Calculated properties

Compound	Case	Functional	Remark	Result
nitrogen substituting for oxygen in amorphous InGaZnO$_4$ with a low density of 4.75 g/cm³	O site, originally CN = 3 with r(O–In) = 2.11, 2.14, 2.26 Å, E$_C$ − E$_F$ = 0, w.r.t. ½N$_2$ and ½O$_2$	r²SCAN	a learned potential made the glass; not checked against measurements, and a related check on crystals missed; one site in one model	E^f (q = +1) 5.32 eV; E^f (q = -1) 3.99 eV
c-[CH(SiCl)CHCHCHCH] adsorbed on NbSi$_2$(10$\bar{1}$2) with Si termination	-	r2SCAN+rVV10//rev-vdW-DF2	the same calculation in rev-vdW-DF2 missed its lab check	E$_f$ (vs. HCl(g), SiH$_4$(g), CH$_4$(g), H$_2$(g)) 4.48 eV
interstitial oxygen in amorphous indium zinc oxide (In:Zn = 1:3)	at a site where it rests at charge 0 as a peroxide ion, with O bonded to Zn at 1.98 Å, In at 2.18 Å, and O bonded to Zn at 1.94 Å, Zn at 2.08 Å, In at 2.27 Å, Fermi level at the conduction band minimum, against ½O2	HISS	a learned potential made the glass; not checked against measurements, and a related check on crystals missed; a single hole may be bound too weakly; one site in one model	E^f (q = -1) 0.22 eV
OH adsorbed on Ir(111)	-	optB88-vdW//rev-vdW-DF2	the same calculation in rev-vdW-DF2 missed its lab check	formation energy relative to H$_2$O(g) and H$_2$(g) 0.18 eV
MoO2(CH3C(O)CHC(CH2)O)(acac) adsorbed on Mo(321)	acac: acetylacetonate	RPBE//rev-vdW-DF2	the same calculation in rev-vdW-DF2 missed its lab check	formation energy taking Mo(s), CH$_4$(g), H$_2$O(g) and H$_2$(g) as the reference states 8.71 eV
one N atom replacing one O atom in amorphous In-Ga oxide (In:Ga atomic ratio 3:1)	average of 5 sites where the defect anion has 1 In and 2 Ga neighbors, Fermi level at the CBM, relative to ½N$_2$ and ½O$_2$	HSE06	a learned potential made the glass; not checked against measurements, and a related check on crystals missed; a single hole may be bound too weakly	E^f (q = 0) 4.68 eV
Si$_2$ adsorbed on the Rh(111) surface	-	r2SCAN+rVV10//rev-vdW-DF2	the same calculation in rev-vdW-DF2 missed its lab check; an adsorbate's atoms are at most weakly bonded to each other; some starts fell apart, so it may be short-lived; the slab's lower magnetic state isn't used	formation energy relative to SiH$_4$(g) and H$_2$(g) -2.96 eV
CH$_3$C(C)CHC adsorbed on the Ru(0001) surface precovered with 11.8 × 10^14 O atoms/cm²	1.02 nm² of surface per periodic cell	optB88-vdW//rev-vdW-DF2	the same calculation in rev-vdW-DF2 missed its lab check on clean surfaces	formation energy relative to CH$_4$(g) and H$_2$(g) 5.78 eV; change in adsorbate binding energy from the clean surface (positive = weakened, negative = strengthened) 1.86 eV
SiCl2OCH3 adsorbed on Si-terminated TaSi2(10-12)	-	rev-vdW-DF2	this method missed its lab check	E$_f$ vs. CH$_4$(g), H$_2$O(g), SiH$_4$(g), HCl(g) and H$_2$(g) -2.70 eV
CH$_3$CH$_2$CH$_2$CH on Ru/Si-terminated RuSi(110) (CsCl prototype)	-	optB88-vdW//rev-vdW-DF2	the same calculation in rev-vdW-DF2 missed its lab check	formation energy relative to CH$_4$(g) and H$_2$(g) 2.95 eV
N on O's site in amorphous In-Ga oxide (In:Ga = 1:1)	at an O site originally bonded to Ga at 1.84 Å, Ga at 1.86 Å, In at 2.08 Å, Fermi level at the conduction band minimum, against ½N2 and ½O2	DD-PBE0	a learned potential made the glass; not checked against measurements, and a related check on crystals missed; a single hole may be bound too weakly; one site in one model	E^f (q = 0) 4.62 eV
self-trapped-hole peroxide center with net charge +2 in amorphous In-Ga mixed oxide ([In]:[Ga] = 1:5)	localized within a few Å of an O site at the valence band maximum, originally coordinated by one Ga (1.86 Å) and two In (2.03, 2.13 Å), Fermi level at the CBM, referenced to the defect-free film	HISS	a learned potential made the glass; not checked against measurements, and a related check on crystals missed; one site in one model	E^f (q = +2) 4.89 eV